formula; space group; case; theory; remark; result
Ru(EtCp)2 adsorbed on bare hexagonal La2O3(0001); -; not dissociated, surface concentration 0.83E14 cm-2; HSE06-D3//r²SCAN+rVV10; not checked against measurements; adsorption energy, defined as E(adsorbate/surface) − E(surface) − E(free adsorbate) -1.36 eV
tetragonal rutile tin(IV) oxide; -; substitutional Tc on the Sn site (Tc_Sn), most stable geometry for each charge state; DD-r²SCAN; "the supercell may bias an open shell's anisotropy; not checked against measurements"; "lowest principal elastic dipole moment at charge +2 and EF = Ev (positive sign: defect expands the lattice) -11.3 eV; elastic dipole P_mid (intermediate eigenvalue, positive for outward expansion of the crystal), charge +2, EF = VBM -5.9 eV; largest elastic dipole eigenvalue at charge +2, Fermi energy at the valence-band maximum (positive if the lattice expands) -4.7 eV"
N2(ads) on RuAl(110) with Al/Ru termination; -; -; r²SCAN+rVV10//rev-vdW-DF2; "the same calculation in rev-vdW-DF2 missed its lab check on binding energies; the slab's lower magnetic state isn't used"; "harmonic Gibbs free energy of adsorption at 10 Pa and 200 °C 0.11 eV; harmonic Gibbs free energy of adsorption at 10 Pa and 300 °C 0.32 eV; harmonic Gibbs free energy of adsorption at 10 Pa and 400 °C 0.54 eV"
protolytic cleavage of a ligand from RuCl4 by HN(CH3)2 yielding Ru(N(CH3)2)Cl3 and HCl in the gas phase; -; -; PBE0-D3(BJ)//ωB97X-D3(BJ); "the same calculation in ωB97M-V missed its lab check on activation energies; a ground state's spin is unsure"; ΔH‡ (298 K, singlet path, vs. separated reactants) 6.7 kJ mol⁻¹
dissociation of gaseous YCl2(NiPr2)⁺ into isomerized YCl(NiPr2)⁺ and atomic Cl; -; -; ωB97M-V//ωB97X-D3(BJ); not checked against measurements; dissociation energy at 0 K 3.30 eV
4H-carborundum; -; vacancy-N pair (V_C–N_C), C(h) and C(k) sites, total magnetization 1 μ_B (q = +2) and 0 μ_B (q = +1); DFT (r2SCAN); "a lower electronic state was found; the pair isn't bound at some charges; such values missed their lab check"; "lattice relaxation energy in charge state +2, starting from the relaxed structure of charge state +1 0.69 eV; Huang–Rhys factor S for relaxation in charge state +2 from the geometry of charge state +1 20; 1D effective phonon energy ħΩ, charge +2, +2/+1 CCD 31 meV; lattice relaxation energy in charge state +1, starting from the relaxed structure of charge state +2 0.68 eV; Huang–Rhys factor S for relaxation in charge state +1 from the geometry of charge state +2 17; 1D effective phonon energy ħΩ, charge +1, +2/+1 CCD 37 meV"
the gas-phase ligand exchange HfI4 + In(CH3)3 → Hf(CH3)I3 + In(CH3)2I; -; -; PBE0-D3(BJ)//ωB97X-D3(BJ); not checked against measurements; reaction enthalpy ΔHr (298 K) -11.8 kJ mol⁻¹
aqueous cleavage of the Si-O bond of Si(CH3)2-O in the ring Si(CH3)2O(SiH2O) (a cluster model of a low-k organosilicate) by water; -; associative route in pure H₂O, 3 explicit waters in addition to the reactants; ωB97M-V/SMD//B3LYP-D4; this method missed its lab check; "ΔG‡(25 °C, largest rise from reactants or any earlier minimum) 52.9 kJ mol⁻¹; decadic logarithm of the Eyring–Polanyi rate per bond in s⁻¹ at 25 °C in neat water 3.5"
AlN(10-10) surface with each top-layer Al capped by one NH2 and each top-layer N by one H; -; "band of the rock of CH3 bonded to N (mixed with the rock of CH3 bonded to C; the lower in wavenumber of 2 such; 4 modes per cell) at the reacting site after the step N-H* + Hf(NEtMe)4 → N-Hf(NEtMe)3* + HNEtMe, cell area 0.9 nm²"; DFT (PBEsol); "not checked against measurements; the product may have lower forms"; infrared intensity per cell for polarization perpendicular to the surface 1.1 km/mol
OH-terminated α-cristobalite SiO2(101) bearing 4.9 single Si–OH groups per square nanometer; -; "Mn atom (in C5H5Mn; bonded to 5 C, and to 2 O of the surface) of the adsorbed product of the step O-H* + MnCp2 → O-Mn(C5H5)* + CpH, areal coverage of 0.61 per square nanometer"; r²SCAN on r²SCAN+rVV10 geometries; "the product may have lower forms; less sure, as electrons probably drifted into a level that the hole pulls down"; "Bader charge on core-ionised Mn, counting the hole's positive charge 1.49 e; Mn local spin moment in the core-ionized state 3.64 Bohr magnetons; screening electrons gained by the adsorbate with the core hole (Bader count, which overstates charge transfer) 0.27"
a Ge dangling bond (backed by three Si) with added F near the interface of SiO2 on relaxed Si0.75Ge0.25(001); -; 0.6 Å into the Si0.75Ge0.25 from interface 2; DFT (r2SCAN); "one site in one model; the site was built around H, so may be tight; a lower structure may be missing; not checked against measurements"; "passivation energy ΔE_pass w.r.t. molecular F2 at EF − E_VBM = Eg/2 in Si0.75Ge0.25 (< 0 if exothermic) -3.78 eV; reaction energy for defect + HF → passivated defect + 1/2 H2 (negative if exothermic), Fermi level at midgap of Si0.75Ge0.25 -0.97 eV"
rs-ZnO with 16.7 cation% Li and 16.7 cation% Al; -; fully relaxed Zn32Li8Al8O48 supercell, one special quasi-random structure; DFT (r2SCAN); the same calculation in r2SCAN+rVV10 missed its lab check; total energy relative to the wurtzite structure 76.1 meV per formula unit
SiH2I2 adsorbed on Si-terminated MnP-type RhSi(011) (axes b < a < c) precovered with 4.4 CH2CHCH2 per nm²; -; surface cell area 1.58 nm²; rev-vdW-DF2; this method missed its lab check on clean surfaces; energy of adsorption (negative = exothermic) -0.48 eV
hydrogen interstitial defect in a-In-W-O, In/W = 14/1; -; mean of the values at the individual sites; DD-PBE0; "a learned potential made the glass; not checked against measurements; leaves out levels buried in the valence band, so may be too shallow; some of its traps are shallow in r2SCAN, and may ionise in a larger cell"; filled defect level Ed − E_CBM (Kohn-Sham), charge -1, as a hydroxyl beside two trapped electrons -1.16 eV
GaSb (F-43m) at a substitutional Si doping level of 5.5×10²⁰ cm⁻³ (Ga-site dopant fraction x = 3.12%); -; regular array of uncharged dopant atoms, r2SCAN+rVV10-optimized cell of the undoped host, spin-orbit effects omitted; LAK on r²SCAN geometries; "not checked against measurements; the sampled k-points may miss some valleys"; εF − εc for the undoped host with a jellium background at matched electron concentration 0.462 eV
aluminium arsenide; -; Si-Be pair (Si_Al–Be_Al), charge 0, atom: Si with 4 As at 2.38 to 2.41 Å, part of the defect; HSE06 ΔSCF on r²SCAN geometries; "such values missed their lab check; one k-point can split like atoms by about 0.3 eV; the frozen core may make Si's shifts 10 to 20% too large"; Si 2p core-level shift with respect to Si_Al in the +1 charge state -0.37 eV
cubic cobalt disilicide; Fm-3m, no. 225; Be interstitial (Be_i); optB86b-vdW on r²SCAN geometries; not checked against measurements; heat of solution of Be from bulk beryllium 0.72 eV
interstitial H near the pseudomorphic Al0.5Ga0.5N/GaN(0001) interface; -; 2.6 Å into the Al0.5Ga0.5N from interface 2, the N face, (000-1), of GaN against Al0.5Ga0.5N, bonded to 1 Ga + 1 N at charge +1, bonded to 1 Al + 2 Ga at charge -1; HISS; "one site in one model; the same calculation in HSE06 missed its lab check"; ε(+1/-1) − E_VBM, GaN 3.14 eV
the aqueous cleavage of the Si-C bond of Si(CH3)(OH)2-CH3 (a cluster model of a low-k organosilicate) by F⁻; -; 3 further explicit waters, etchant at 1 mol/L, an alternative to the lowest path found, dissociative path; DLPNO-CCSD(T)/CBS//B3LYP-D4 plus ωB97M-V/SMD solvation; "this method missed its lab check; rough, as a constrained structure stands in for a saddle"; ΔG‡(25 °C, largest rise from reactants or any earlier minimum) 213.8 kJ mol⁻¹
Ru(EtCp)(dmpd) adsorbed on Ru(10-15) precovered with 5.9 NH per nm²; -; 1.69 nm² cell, dmpd: 2,4-dimethylpentadienyl; r²SCAN+rVV10//rev-vdW-DF2; "the same calculation in rev-vdW-DF2 missed its lab check on clean surfaces; the layer rearranges into a higher form than its reference, and a lower one may exist; the search may have missed a lower arrangement of the layer"; "energy of adsorption (negative = exothermic) -2.38 eV; coverage-induced change in adsorption energy from the clean surface (positive if weaker) 2.32 eV"
O diffusion along the coincidence interface of Cu(111) with O-terminated α-quartz SiO2(0001); -; 4:1 surface unit cells, twist angle 0°, in-plane strain in SiO2 of 2.8% and 2.8%; DFT (PBEsol); "the same calculation in r2SCAN missed its lab check; an idealized interface"; Q ∥ [-101] (incl. any defect formation) 1.13 eV
shorted parallel-plate capacitor made of (0001)-oriented WZ Al0.67Sc0.33N and (111)-oriented, tantalum-terminated TaN electrodes; -; 8 cation planes thick, ordered alloy with zigzag chains of the rarer cation, rock-salt TaN strained to fit the film, abrupt single-domain model, polarized from bottom to top, with one N moved from the film's outermost layer into the electrode at the bottom interface, one per 55 Å², neutral cell, planes counted from the interface that the polarization points away from; r²SCAN+rVV10; "not checked against measurements; the electrode is strained by up to 5.4%; an electrode reconstructed"; "band shift ΔE in cation layer 1 (defective minus pristine, Fermi levels aligned) 0.02 eV; band shift ΔE in cation layer 2 (defective minus pristine, Fermi levels aligned) 0.02 eV; band shift ΔE in cation layer 3 (defective minus pristine, Fermi levels aligned) 0.06 eV; band shift ΔE in cation layer 4 (defective minus pristine, Fermi levels aligned) 0.02 eV; band shift ΔE in cation layer 5 (defective minus pristine, Fermi levels aligned) -0.05 eV; band shift ΔE in cation layer 6 (defective minus pristine, Fermi levels aligned) -0.08 eV"
Nb substituting for Al at the Σ5 (310)[001] symmetric tilt grain boundary in CsCl-type RhAl; -; substituting for Al 1.9 Å from the boundary plane, one solute atom per 0.84 nm²; DFT (r2SCAN); not checked against measurements; energy change on moving the solute from a substitutional site in bulk RhAl to the segregation site -0.99 eV
trigonal ditantalum carbide; P-3m1, no. 164; B bound to the Ta vacancy, B neighbouring 1 C and 4 Ta, vacancy creation included, B dissolved from rhombohedral α-B, Ta removed to its elemental phase; DFT (r2SCAN); not checked against measurements; solution energy without ZPE correction 4.30 eV